When a surface N atom (bonded to 2 H, and to O of the adsorbate; donating an H bond to O; 0.7 Å above the adsorbate-free surface's top heavy atom) beside reacted O3 (split into O2 (on Si) and H2NO (with NH2 from the slab, with no bond to the surface)) on amorphous Si2N2O slab with 1.7 NH2/nm², 3.4 OH/nm² and 3.4 NH/nm² on its surface (adsorbate coverage of 0.85 per nm²) is calculated with r2SCAN ΔSCF on r2SCAN+rVV10 geometries (remark: its lab check passed, but had no case like this; one small patch, and a learned potential made the glass; the surface is metastable, as it has a lower form; other products may be lower), the N 1s core-level shift excluding final-state screening, relative to the same line of the substrate is 3.86 eV.